DFT results

Compound	Symmetry	System	Theory	Remark	Result
InF<sub>3</sub>(01-12) (R-3c)/WSe<sub>2</sub>(0001) (P6<sub>3</sub>/mmc)	-	-	r2SCAN+rVV10 with HSE06 band edges	-	band offset VBM(InF<sub>3</sub>) − VBM(WSe<sub>2</sub>) -5.41 eV; band offset CBM(InF<sub>3</sub>) − CBM(WSe<sub>2</sub>) -0.386 eV
P-6m2 WN(0001) on R3m GeTe(11-20)	-	-	r2SCAN+rVV10 with HSE06 band edges	this method failed a lab check: a barrier's change between two metals on one substrate	Schottky barrier to the conduction band 0.695 eV
ZnCl<sub>2</sub>(100) (Pna2<sub>1</sub>)/GeSe(100) (Pnma)	-	-	r2SCAN+rVV10	-	work of separation W<sub>sep</sub> 0.393 J/m^2; minimum atom–atom distance between film and substrate 2.55 Å; interface dipole (ID) 1.68 eV
InBr(111) (Cmcm)/Ta<sub>3</sub>N<sub>5</sub>(001) (Cmcm)	-	-	r2SCAN+rVV10 with HSE06 band edges	-	band offset VBM(InBr) − VBM(Ta<sub>3</sub>N<sub>5</sub>) 1.82 eV; band offset CBM(InBr) − CBM(Ta<sub>3</sub>N<sub>5</sub>) 0.889 eV
LaPd<sub>3</sub>(110) (Pm-3m)/Sr<sub>2</sub>GeSe<sub>4</sub>(010) (Ama2)	-	-	r2SCAN+rVV10	-	minimum atom–atom distance between film and substrate 2.38 Å; interface dipole (ID) 0.228 eV
Zr<sub>2</sub>Si(101) (I4/mcm)/Ru<sub>5</sub>Si<sub>3</sub>(010) (Pbam)	-	-	r2SCAN+rVV10	-	work of separation W<sub>sep</sub> 4.52 J/m^2; minimum atom–atom distance between film and substrate 2.37 Å; Φ(Zr<sub>2</sub>Si) − Φ(Ru<sub>5</sub>Si<sub>3</sub>) -1.35 eV
cubic CdSe	F-43m	-	derived from HSE06 and from an estimate of the branch point (r2SCAN+rVV10)	-	E<sub>BP</sub> − E<sub>VBM</sub> (shifted) 1.499 eV
1L ZrS<sub>3</sub>/Pd(100)	-	-	r2SCAN+rVV10	the sheet didn't stay whole	unrelaxed work of adhesion 2.33 J/m^2; interface distance d 1.95 Å; work function Φ of the contact 5.17 eV; vacuum level with the sheet relative to that without it -0.0144 eV
FePt(001) (P4/mmm)/BaTiO<sub>3</sub>(11-20) (R3m)	-	-	r2SCAN+rVV10	-	minimum atom–atom distance between film and substrate 1.92 Å; interface dipole (ID) 0.555 eV
C<sub>2</sub>V<sub>3</sub>	Cmcm	-	DFT-r2SCAN	-	ρ<sub>calc</sub> 6.06 g/cm^3; energy above the lowest-energy combination of other phases 27 meV atom⁻¹; cohesive energy 6.44 eV/atom; density of states at the Fermi level 0.45 per eV per atom
CuTe(001) (Pmmn)/Ga<sub>2</sub>O<sub>3</sub>(100) (C2/m)	-	-	r2SCAN+rVV10	-	minimum atom–atom distance between film and substrate 3.43 Å; interface dipole (ID) -0.289 eV
PdCu<sub>3</sub>(100) (Pm-3m) on a BaSrTi<sub>2</sub>O<sub>6</sub>(110) (I4mm) [perovskite (100)] substrate	-	-	r2SCAN+rVV10 with HSE06 band edges	this method failed a lab check: a barrier's change between two metals on one substrate	Schottky barrier to the conduction band 0.169 eV; Schottky barrier to the valence band 3.14 eV
YPt<sub>2</sub>(111) (Fd-3m)/Si<sub>2</sub>N<sub>2</sub>O(110) (Cmc2<sub>1</sub>)	-	-	r2SCAN+rVV10	-	minimum atom–atom distance between film and substrate 2.25 Å; interface dipole (ID) -1.00 eV
BiGeTe<sub>3</sub>	P-31m	(0001)-oriented surface	r2SCAN+rVV10	-	γ<sub>surf</sub> 0.14 J/m^2
LiRhO<sub>2</sub>(0001) (R-3m)/ZrO<sub>2</sub>(111) (Fm-3m)	-	-	r2SCAN+rVV10	-	work of separation W<sub>sep</sub> 0.652 J/m^2; minimum atom–atom distance between film and substrate 1.96 Å; interface dipole (ID) -0.439 eV
CaCd<sub>2</sub>P<sub>2</sub>(0001) (P-3m1)/BN(0001) (P6<sub>3</sub>/mmc)	-	-	r2SCAN+rVV10	-	work of separation W<sub>sep</sub> 0.408 J/m^2; minimum atom–atom distance between film and substrate 3.05 Å; interface dipole (ID) 0.699 eV